Simulation summary

When CaMg3Ti4O12 [Pm] is calculated with rSCAN (remark: doubtful: it includes the strain energy of another functional's geometry), the energy of mixing from CaTiO3 and MgTiO3 in the Pnma structure is 19.49 meV/atom.

We ran MACE-MPA-0 (machine-learned potential) on orthorhombic CaMgTi₂O₆ [Pmn2₁] (remark: doubtful: the cell and its end members may not have kept one structure) and found that its energy of mixing from CaTiO3 and MgTiO3 in the Pnma structure is 20.57 meV/atom.